{"formula": "cubic zirconium trialuminide", "case": "Lu replacing Zr, 1-in-8 replacement", "xc": "r²SCAN", "energy of substitution [eV]": 0.23}
{"formula": "orthorhombic Nb5Ge", "sg": "Cmmm", "case": "(010) surface plane, 13.5 Å thin film", "xc": "vdW-DF", "DOS within ~0.2 eV of EF [states/eV per atom]": 1.131}
{"formula": "hexagonal AuTi4C2Sb", "sg": "P-6m2", "case": "neutral vacant Au site, 32-site supercell, all Δμ = 0 relative to the elemental phases", "xc": "r2SCAN+SOC", "E_f [eV]": 1.80}
{"formula": "orthorhombic PbHgCu2Se4", "sg": "Amm2", "xc": "r²SCAN", "DOS within ~0.4 eV of EF [states/eV per atom]": 0.485}
{"formula": "hexagonal NaGeP", "sg": "P63mc", "xc": "PBEsol", "conduction-band effective mass [m₀]": 0.26}
{"formula": "hexagonal ordered RhZn2Ge0.5Si0.5", "sg": "P-6m2", "xc": "PET-OMat-S (machine-learned potential)", "cell volume per atom [Å³ per atom]": 15.3}
{"formula": "tetragonal IrCs2FCl5", "sg": "I4mm", "xc": "PBEsol", "DOS within ~0.4 eV of EF [states/eV per atom]": 0.612, "electron spin polarization in an energy window around EF [%]": -39.82, "largest single-site spin moment (m_max) [Bohr magnetons]": 0.486}
{"formula": "Ba6Ga2O", "sg": "P21/c", "xc": "r²SCAN", "DOS within ~0.4 eV of EF [states/eV per atom]": 0.876}
{"formula": "tetragonal ZnCo2Zr3", "sg": "P4/mmm", "case": "neutral vacant Zn site, 24-site supercell, all Δμ = 0 relative to the elemental phases", "xc": "HSE06", "remark": "doubtful: it includes the strain energy of another functional's geometry", "E_f [eV]": -7.20}
{"formula": "Hf2CSi", "sg": "P63/mmc", "case": "(11-20) surface, 4.9 Å film", "xc": "PBEsol", "DOS within ~0.2 eV of EF [states/eV per atom]": 0.717}
{"formula": "RbLiCl2", "sg": "P4/nmm", "case": "Br substituting for Cl (4-fold site), 12.5% Br", "xc": "HSE06", "theoretical maximum bandgap in the neighbourhood of the Fermi energy [eV]": 5.571, "theoretical HOMO-LUMO energy gap ΔEHL [eV]": 5.571}
{"formula": "monoclinic HfGe2SiO8", "sg": "Pm", "case": "neutral vacant Ge site (site 1 of 2), 48-site supercell, all Δμ = 0 relative to the elemental phases", "xc": "r²SCAN", "E_f [eV]": 12.06}
{"formula": "orthorhombic ordered Cd0.5Zn0.5Se0.5Te0.5", "sg": "I212121", "case": "Sb replacing Zn, 1-in-8 replacement", "xc": "r²SCAN", "a [Å]": 6.187, "b-axis length [Å]": 6.179, "c-axis lattice parameter [Å]": 12.30, "average distance from the dopant site to its 4 nearest neighbors [Å]": 2.943, "volumetric strain based on volume per atom [%]": 2.865}
{"formula": "β-dinickel diphosphate", "case": "(110) surface plane, 14.9 Å thin film", "xc": "r²SCAN", "remark": "not the ground state", "net magnetic moment μ [μB per atom]": 0.36}
{"formula": "tetragonal ZrYAs", "sg": "P4/nmm", "case": "P replacing As, 1-in-8 replacement", "xc": "r²SCAN", "energy of substitution [eV]": -0.08}
{"formula": "tetragonal ordered Cd0.2Zn0.8Se0.8Te0.2", "sg": "I-4m2", "xc": "PBEsol", "formation energy per atom [eV atom⁻¹]": -0.57}
{"formula": "SrTeO4", "sg": "Pbcn", "xc": "HISS", "theoretical band gap Eg [eV]": 5.40}
{"formula": "orthorhombic Ra4TeSH4", "sg": "Cmmm", "xc": "HSE06", "theoretical band gap Eg [eV]": 2.81}
{"formula": "triclinic NaTePO5", "sg": "P-1", "xc": "MACE-MPA-0 (machine-learned potential)", "bulk modulus B [GPa]": 32}
{"formula": "monoclinic Sn2ZrS5Se", "sg": "Cm", "case": "nanosheet, 2-layer", "xc": "rVV10", "cleavage energy Ecl [J/m^2]": 0.36}
{"formula": "monoclinic AuPd5", "sg": "C2/m", "case": "(010) surface plane, 16.6 Å thin film", "xc": "HSE06", "remark": "doubtful: it includes the strain energy of another functional's geometry", "surface energy γ [J/m^2]": 1.54}
{"formula": "tetragonal MnMgSi", "sg": "P4/nmm", "xc": "PBEsol", "net magnetic moment μ [μB per atom]": 0.56}
{"formula": "monoclinic Bi4Sb2Se4Te5", "sg": "Cm", "case": "nanosheet, 2-layer", "xc": "rVV10", "remark": "doubtful", "VBM depth below vacuum [eV]": 5.27}
{"formula": "Sb6S4Te5", "case": "neutral Te-on-S antisite defect (site 1 of 4) in a sheet, supercell size: 30 atoms", "xc": "PBEsol", "remark": "doubtful", "VBM depth below vacuum [eV]": 4.97}